DFT results

| crystal | system | method | remark | Ge 3d5/2 binding energy (referenced to the vacuum level of the adsorbate-free surface, calibrated to one measured line) [eV] | germanium 3d5/2 core-electron binding energy shift (ΔCEBE) from the same level in the substrate [eV] |
|---|---|---|---|---|---|
| (2×1)-reconstructed Ge(100) surface with each dimer atom capped by one H | surface Ge atom (bonded to 3 Ge, and to C of the adsorbate; level with the adsorbate-free surface's top heavy atom) beside the adsorbed product of the step Ge-H* + AlMe2(OiPr) → Ge-Me* + AlHMe(OiPr), coverage 0.78 per nm² | HSE06 ΔSCF on r2SCAN+rVV10 geometries | a 3p hole stands in for the 3d one; the product may have lower forms | 33.84 | 0.13 |